Calculated properties

[DFT (r2SCAN)] Sc3Au2In in P-3m1: shortest Sc–Au bond length = 2.81 angstrom, shortest Sc–In bond length = 3.01 angstrom
[r2SCAN+U+rVV10] Mo3SeCl7 in P3m1: mean Mo Bader volume = 14.6 Å³, mean Se Bader volume = 29.5 Å³, mean Cl Bader volume = 28.1 Å³